| Compound | Symmetry | Case | Theory | Remark | Result |
|---|---|---|---|---|---|
| Pt₃S₂Se₂Te₂ | P3m1, no. 156 | - | vdW-DF | - | density of states within about 0.2 eV of the Fermi energy 0.362 states/eV per atom |
| Ti6Y2N | P-3m1 | - | r2SCAN+SOC | doubtful: the average over energy may be far from the value at the Fermi level itself, and can even change the other way | density of states within about 0.2 eV of the Fermi energy 1.019 states/eV per atom |
| SnZrS₃Te | P3m1, no. 156 | - | HSE06 hybrid DFT | - | density of states within about 0.2 eV of the Fermi energy 0.156 states/eV per atom |
| B2 TiCo | Pm-3m | - | WC | - | density of states within about 0.2 eV of the Fermi energy 1.062 states/eV per atom; Fermi-surface average of vF 3.178 10⁵ m/s; spin polarisation in the vicinity of the Fermi level 24.55 %; highest spin moment of any atom 0.880 μ_B |
| VWGe₄ | C2/m, no. 12 | - | DFT (PBEsol) | - | density of states within about 0.2 eV of the Fermi energy 0.379 states/eV per atom |
| vacancy-ordered double perovskite potassium hexabromoosmate | - | uniaxial [111] strain of +2%, laterally clamped | r2SCAN meta-GGA | - | density of states within about 0.2 eV of the Fermi energy 0.599 states/eV per atom; spin polarisation in the vicinity of the Fermi level -100 %; highest spin moment of any atom 1.523 μ_B; strain energy per atom 0.983 meV/atom; axial stress under uniaxial loading (tensile positive) 0.525 GPa |
| ZrTiPd2Si4 | Pm | -0.75% biaxial strain in the (001) plane | r2SCAN meta-GGA | - | density of states within about 0.2 eV of the Fermi energy 0.388 states/eV per atom; strain energy per atom 1.022 meV/atom; average in-plane stress (σxx + σyy)/2 (tensile > 0) -1.363 GPa |
| Y2Co5As2 | P4/mmm | on the lattice of Y2Co5P2 | HSE06 hybrid DFT | - | density of states within about 0.2 eV of the Fermi energy 0.186 states/eV per atom; spin polarisation in the vicinity of the Fermi level -5.06 %; highest spin moment of any atom 1.801 μ_B |
| Ti₂PtCuAl₂ | P-6m2, no. 187 | -1.6% axial strain in the [1-100] direction | DFT (PBEsol) | - | density of states within about 0.2 eV of the Fermi energy 0.848 states/eV per atom; strain energy per atom 2.606 meV/atom; axial stress under uniaxial loading (tensile positive) -3.480 GPa |
| MoRuCo | P6₃/mmc, no. 194 | - | HSE06 hybrid DFT | - | density of states within about 0.2 eV of the Fermi energy 0.351 states/eV per atom |
| LaRu₂Ga | Cmcm, no. 63 | - | r2SCAN meta-GGA | - | density of states within about 0.2 eV of the Fermi energy 0.755 states/eV per atom |
| Pd₂In | C2/m, no. 12 | - | DFT (PBEsol) | - | density of states within about 0.2 eV of the Fermi energy 0.293 states/eV per atom; GH 53.65 GPa; Young's modulus E in the Hill approximation 144.5 GPa; polycrystalline Poisson's ratio ν (Hill average) 0.347; polycrystalline longitudinal sound velocity 4.513 km s⁻¹; vt (polycrystal) 2.185 km s⁻¹ |
| MoRh2Co | Cmcm | - | AM05 | - | density of states within about 0.2 eV of the Fermi energy 0.938 states/eV per atom; highest spin moment of any atom 0.000 μ_B |
| Nb2Si3C5 | I-4m2 | -2.4% biaxial strain in the (001) plane | TM | - | density of states within about 0.2 eV of the Fermi energy 0.266 states/eV per atom |
| RuCo4Ni | P3m1 | - | DFT-LDA | - | density of states within about 0.2 eV of the Fermi energy 1.087 states/eV per atom; spin polarisation in the vicinity of the Fermi level -27.33 %; highest spin moment of any atom 1.580 μ_B |
| RhPt5Al4 | P4/mmm | - | DFT (PBEsol) | doubtful | density of states within about 0.2 eV of the Fermi energy 0.656 states/eV per atom |
| Zr₃W | Immm, no. 71 | - | WC | - | density of states within about 0.2 eV of the Fermi energy 1.082 states/eV per atom; Fermi-surface average of vF 3.653 10⁵ m/s |
| Fe₅Pt₂PdNi₂ | P4/mmm, no. 123 | - | r2SCAN meta-GGA | - | density of states within about 0.2 eV of the Fermi energy 0.614 states/eV per atom; spin polarisation in the vicinity of the Fermi level -54.64 %; highest spin moment of any atom 3.118 μ_B |
| ThCuSbO | P4/nmm, no. 129 | - | BEEF-vdW | - | density of states within about 0.2 eV of the Fermi energy 0.072 states/eV per atom |
| TaPt2S3Se3 | Cm | +1.2% biaxial strain in the (100) plane | rev-vdW-DF2 | - | density of states within about 0.2 eV of the Fermi energy 0.498 states/eV per atom; strain energy per atom 1.389 meV/atom; average in-plane stress (σxx + σyy)/2 (tensile > 0) 0.885 GPa |
| Ni₂Ge (dinickel germanide) | P4/nmm, no. 129 | (001)-plane biaxial strain: +1% | MS0 | doubtful: the average over energy may be far from the value at the Fermi level itself, and can even change the other way | density of states within about 0.2 eV of the Fermi energy 0.278 states/eV per atom |
| InPSTe2 | Imm2 | at 2 GPa | DFT (PBEsol) | - | density of states within about 0.2 eV of the Fermi energy 0.427 states/eV per atom |
| SnS | P63/mmc | - | DFT (PBEsol) | - | density of states within about 0.2 eV of the Fermi energy 0.190 states/eV per atom; Fermi-surface average of vF 6.419 10⁵ m/s |
| ZrV₂C | Cmcm, no. 63 | - | rev-vdW-DF2 | - | density of states within about 0.2 eV of the Fermi energy 0.775 states/eV per atom |